Calculated properties

Within DFT (r2SCAN), Rb<sub>5</sub>Co<sub>2</sub>O<sub>4</sub> [No. 2] is found to have a Pugh's ductility index (B/G) of 2.95, a longitudinal sound velocity v<sub>L</sub> of 3.19 km s⁻¹, a sound velocity v<sub>T</sub> (shear mode) of 1.54 km s⁻¹, a mean sound velocity v<sub>m</sub> of 1.73 km s⁻¹, a Debye temp. of 181 K and a minimum lattice thermal conductivity of 0.43 W m⁻¹ K⁻¹.

Ti2MnPt2CuAl2 [P-4m2] was studied in DFT (r2SCAN) (remark: metallic, and in good metals electrons carry most of the heat), where its Pugh's ductility index (B/G) equals 3.23, its longitudinal sound velocity v<sub>L</sub> equals 4.89 km s⁻¹, its sound velocity v<sub>T</sub> (shear mode) equals 2.29 km s⁻¹, its mean sound velocity v<sub>m</sub> equals 2.58 km s⁻¹, its Debye temp. equals 315 K and its minimum lattice thermal conductivity equals 0.89 W m⁻¹ K⁻¹.